{"compound": "Fe8Al intermetallic", "space_group": "I4/mmm, No. 139", "method": "GGA-PBEsol", "DOS within ~0.2 eV of E_F [states/eV per atom]": 0.908, "spin polarization near E_F [%]": 37.03, "G_Hill [GPa]": 107.0, "Hill-averaged Young's modulus [GPa]": 274.7, "elastic stiffness coefficient c11 [GPa]": 285.9, "elastic stiffness coefficient c12 [GPa]": 166.7}